OFR2 run on scandium chromium boride (ScCrB4) (Cmmm, orthorhombic) finished: computed energy gap = 0.00 eV
HSE06+D3(BJ) run on B5H9 (I4mm, tetragonal) finished: computed energy gap = 6.62 eV
vdW-DF2 run on InAlPAs (Cm, monoclinic) finished: computed energy gap = 0.93 eV
SCAN+rVV10 run on Mo3Rh intermetallic (Pm-3n, cubic) finished: computed energy gap = 0.00 eV
PBEsol run on Nb4Al2BC (P312, trigonal), at the lattice parameters of Nb4Ga2BC finished: computed energy gap = 0.00 eV
HSE06+D3 run on α-KrF2 (I4/mmm, tetragonal), at 2 GPa finished: computed energy gap = 5.22 eV
M06-SX run on NbAg3 intermetallic (P4/nmm, tetragonal), uniaxial [001] strain of -1.5% finished: computed energy gap = 0.00 eV
PBEsol+DMFT run on FePtPd3Ni3 (Pmm2) finished: computed energy gap = 0.00 eV
HISS run on tungsten manganese aluminum boride (WMn2AlB4) (Pmmm, orthorhombic) finished: computed energy gap = 0.00 eV
r2SCAN run on Al5PAs3Sb (C222, orthorhombic), ordering with C2 symmetry, 40% of pairs unlike (remark: doubtful: a label or description may not fit the structure that was computed) finished: computed energy gap = 1.34 eV
HSE06 run on Ti4Ir2Si3Ge (Amm2) finished: computed energy gap = 0.00 eV
DSH run on strontium lanthanum indium oxide (SrLaInO4) (I4mm, tetragonal) finished: computed energy gap = 5.50 eV